Calculated properties

Formula & System & Theory & Bader charge of the reacting Pt atom at the transition state [e] & Bader charge of the reacting Ru atom at the transition state [e] & Bader charge of the reacting C atom at the transition state [e] \\
\hline
Pt(111), with a quarter layer of O in fcc hollows (2×2) & reaction Ru(dmbd)(CO)3 → Ru(dmbd)(CO)2* + CO* (dissociative adsorption; dmbd = 2,3-dimethylbutadiene), cell cross-section 1.07 nm² parallel to the surface & r²SCAN+rVV10 & 0.10 & 0.77 & 1.03 \\